First-principles data

* monoclinic MgSb₅ (#12): r2SCAN+rVV10 mass per unit volume 5.99 g/cm³, formation energy with respect to competing phases 170 meV atom⁻¹, cohesive energy E_c 2.60 eV per atom, electronic DOS g(E_F) 0.39 per eV per atom
* hexagonal PtHg (#194): r2SCAN mass per unit volume 15.81 g/cm³, cohesive energy E_c 3.00 eV per atom, electronic DOS g(E_F) 0.461 per eV per atom
* cristobalite-like boron phosphate: r2SCAN+rVV10 mass per unit volume 2.85 g/cm³, formation energy with respect to competing phases -182 meV atom⁻¹, cohesive energy E_c 6.06 eV per atom [measured: density = 2.807 g/cm³ (tetragonal, X-ray density, hydrothermally grown)]
* hexagonal Co₃Ni₃Cu (#191): r2SCAN mass per unit volume 8.88 g/cm³, formation energy with respect to competing phases 199 meV atom⁻¹, cohesive energy E_c 4.40 eV per atom, electronic DOS g(E_F) 0.93 per eV per atom
* NbMn5Ru4 (Amm2), no spin: r2SCAN mass per unit volume 10.19 g/cm³, cohesive energy E_c 4.41 eV per atom, electronic DOS g(E_F) 1.285 per eV per atom
* LaNbSn2 (Cmcm): r2SCAN mass per unit volume 7.27 g/cm³, formation energy with respect to competing phases 79 meV atom⁻¹, cohesive energy E_c 4.75 eV per atom, electronic DOS g(E_F) 0.69 per eV per atom
* orthorhombic Gd₂UHfO₈ (#25): r2SCAN mass per unit volume 9.60 g/cm³, formation energy with respect to competing phases 57 meV atom⁻¹, cohesive energy E_c 7.20 eV per atom
* orthorhombic BiIr₂O₇ (#25): r2SCAN+rVV10 mass per unit volume 9.80 g/cm³, formation energy with respect to competing phases 286 meV atom⁻¹, cohesive energy E_c 4.45 eV per atom, electronic DOS g(E_F) 0.12 per eV per atom
* AgI (F-43m): r2SCAN mass per unit volume 5.48 g/cm³, formation energy with respect to competing phases -81 meV atom⁻¹, cohesive energy E_c 2.37 eV per atom [measured: density = 5.683 g/cm³ (miersite (α), 303 K); AgI (phase not stated): cohesive energy = 109 kcal/mol (four-coordinate structure)]
* triclinic Zr₂Mo₃O₁₀ (#2): r2SCAN mass per unit volume 6.06 g/cm³, cohesive energy E_c 6.49 eV per atom, electronic DOS g(E_F) 0.11 per eV per atom
* 3R-silver chromite: r2SCAN+U mass per unit volume 6.63 g/cm³ [measured: density = 6850 kg/m³]
* orthorhombic Mn₂Ni₃Ga (#65): r2SCAN mass per unit volume 8.07 g/cm³, formation energy with respect to competing phases 31 meV atom⁻¹, cohesive energy E_c 4.20 eV per atom, electronic DOS g(E_F) 0.34 per eV per atom
* monoclinic LaHfCoSi (#11): r2SCAN mass per unit volume 8.14 g/cm³, formation energy with respect to competing phases 102 meV atom⁻¹, cohesive energy E_c 5.46 eV per atom, electronic DOS g(E_F) 0.50 per eV per atom
* triclinic Pd₁₃Te₂ (#2): r2SCAN mass per unit volume 11.44 g/cm³, formation energy with respect to competing phases 19 meV atom⁻¹, cohesive energy E_c 4.00 eV per atom, electronic DOS g(E_F) 0.66 per eV per atom
* monoclinic Mg₂TaO₄ (#3), no spin: r2SCAN mass per unit volume 6.19 g/cm³, cohesive energy E_c 6.15 eV per atom
* CuAlSnGeAs4 (I-4), no spin: r2SCAN mass per unit volume 5.15 g/cm³